Simulation summary

tetragonal Fe4Ti2SiGe [P4/nmm], periodic 2/2 multilayer by SCAN+rVV10 (remark: doubtful: it includes the strain energy of another functional's geometry) → ΔHf -0.59 eV atom⁻¹
wolframite-type zinc molybdate by DFT (PBEsol) → ΔHf -1.86 eV atom⁻¹; vs experimental value: ZnMoO4 (P-1): formation enthalpy -1139.7 kJ/mol, or -1.9687 eV/atom
Ti2Ru3Sb2 [R3m] by r2SCAN meta-GGA → harmonic mean of the directional hole effective masses 0.644 m₀
hexagonal NiMoAs2 [P63/mmc] by PBEsol+DMFT → max. long-lived d moment (PM state) 0.083 μB, max. d-shell μ_inst 1.761 μB, mass enhancement m*/m 1.164
GePoTe [P21/m] by rev-vdW-DF2 → density of states within about 0.4 eV of the Fermi energy 0.476 states/eV per atom
tetragonal RbAuC2 [P4/mmm] by PET-MAD-S 1.6 (machine-learned potential) → ΔHf 0.08 eV atom⁻¹
trigonal Ni2Au [P-3m1] by RPA@PBEsol (remark: doubtful: it includes the strain energy of another functional's geometry) → ΔHf 0.16 eV atom⁻¹
monoclinic SrAgBiSe3 [P21/m] by SevenNet-0+D3(BJ) (machine-learned potential) → compression modulus 40 GPa
monoclinic ZrTiTe4 [C2/m] by vdW-DF2 → density of states within about 0.4 eV of the Fermi energy 0.471 states/eV per atom
orthorhombic CoNiCuSn [Amm2], periodic 1/1 multilayer by PET-OMat-S (machine-learned potential) → G_Hill 58.27 GPa, Hill Young's modulus EH 154.8 GPa, maximum phonon frequency at Γ (simulation cell) 252.1 cm^-1, Hill-averaged Poisson ratio 0.329, vL (polycrystal) 4.925 km/s, polycrystalline transverse sound velocity 2.489 km/s
V2IrRh [Cmmm], 1 + 1 superlattice by MS1 (remark: doubtful: it includes the strain energy of another functional's geometry) → ΔHf -0.55 eV atom⁻¹
hexagonal Hf3Zr3GeBi2 [P-6], periodic 1/1 multilayer by TPSS → density of states within about 0.4 eV of the Fermi energy 0.775 states/eV per atom